First-principles data

Crystal & Symmetry & Theory & Remark & VRH shear modulus G [GPa] & VRH Young's modulus [GPa] & Elastic stiffness coefficient c11 [GPa] & Elastic stiffness coefficient c12 [GPa] & Elastic stiffness coefficient c13 [GPa] & Elastic stiffness coefficient c33 [GPa] \\
\hline
rhombohedral H₃SBr & R3m & r2SCAN+D3(BJ) & doubtful: it relaxed to a cell whose proportions differ from the given one's by over 8% & 8.96 & 23.03 & 42.59 & 15.57 & 13.22 & 15.44 \\
HfZrGe & P-62m & MACE-MPA-0 (machine-learned potential) & - & 64.12 & 165.9 & 214.0 & 100.2 & 100.2 & 182.0 \\